Computed values

With GFN1-xTB (tight binding), we obtain for hexagonal S8 W3 Zr1 (P$\bar{6}$m2, No. 187) an electronic density of states near the Fermi level (within about 0.4 eV) of 0.203 states/eV per atom. Calculations on Mo-site vanadium (site 2 of 2) in δ-molybdenum mononitride (P6$_3$mc, No. 186) (1/16 substitution) with r2SCAN+rVV10 yield an electronic density of states near the Fermi level (within about 0.4 eV) of 0.393 states/eV per atom.